* Li$_2$YLuPt$_2$Ge$_2$ (space group P-4m2): DFT (LDA) (remark: doubtful: it includes the strain energy of another functional's geometry) energy of mixing ΔE$_{mix}$ (reference states: LiLuPtGe and LiYPtGe, both in space group F-43m) 0.243 meV per atom